First-principles data

Q: What does PW91 give for sodium niobium oxide (NaNbO3) (R3m) ((0001) in-plane biaxial strain of +1.5%)?
A: The energy relative to the unstrained cell is 4.641 meV/atom and the mean in-plane stress, positive in tension is 3.811 GPa.

Q: What does CHGNet 0.3.0 (machine-learned potential) give for Cu1 Fe1 O12 V4 (P-1) (under uniaxial strain of +1% in the [100] direction, other dimensions fixed)?
A: The energy relative to the unstrained cell is 0.180 meV/atom and the uniaxial stress, positive in tension is 0.459 GPa.

Task: estimate the PET-MAD-S 1.6 (machine-learned potential) result for Si3C2Ge (Cm) (+1.5% biaxial strain in the (001) plane).
Answer: energy relative to the unstrained cell 5.096 meV/atom and mean in-plane stress, positive in tension 3.998 GPa

Task: estimate the LAK result for titanium orthosilicate (TiSiO4) (F-43m) ((001) in-plane biaxial strain of -0.75%).
Answer: energy relative to the unstrained cell 0.786 meV/atom and mean in-plane stress, positive in tension -0.683 GPa

Task: estimate the MACE-MPA-0 (machine-learned potential) result for Cl5 K4 Na1 (R-3m) (biaxially strained by +2.4% in the (0001) plane, cell otherwise fixed).
Answer: energy relative to the unstrained cell 4.073 meV/atom and mean in-plane stress, positive in tension 0.850 GPa

Q: What does WC give for Si4 Sn1 (Cm) ((010) in-plane biaxial strain of -0.5%)?
A: The energy relative to the unstrained cell is 0.612 meV/atom and the mean in-plane stress, positive in tension is -0.868 GPa.

Task: estimate the SevenNet-0 (machine-learned potential) result for La1 Na1 O6 Ru2 (I-42m) (biaxially strained by +1.6% in the (001) plane, cell otherwise fixed).
Answer: energy relative to the unstrained cell 5.816 meV/atom and mean in-plane stress, positive in tension 4.700 GPa

Task: estimate the SevenNet-0 (machine-learned potential) result for In1 N6 Sc5 (Cmmm) (strained +3% in shear between [100] and [001]).
Answer: energy relative to the unstrained cell 3.766 meV/atom and shear stress 3.431 GPa

Task: estimate the PET-OMAD-S (machine-learned potential) result for E-phase TiNiSi ((001) in-plane biaxial strain of -1%).
Answer: energy relative to the unstrained cell 2.576 meV/atom and mean in-plane stress, positive in tension -3.285 GPa

Q: What does GFN1-xTB (tight binding) give for In2Ga3N5 (R3m) (-2.4% biaxial strain in the (0001) plane)?
A: The energy relative to the unstrained cell is 9.156 meV/atom and the mean in-plane stress, positive in tension is -4.394 GPa.

Task: estimate the DFT-LDA result for PbCdSeTe (R3m) (+1.5% uniaxial strain along [11-20]).
Answer: energy relative to the unstrained cell 1.135 meV/atom and uniaxial stress, positive in tension 0.900 GPa

Task: estimate the CHGNet 0.3.0 (machine-learned potential) result for Mn1 Na1 Sb1 (P4/nmm) (-1% uniaxial strain parallel to [110]).
Answer: energy relative to the unstrained cell 0.278 meV/atom and uniaxial stress, positive in tension -0.368 GPa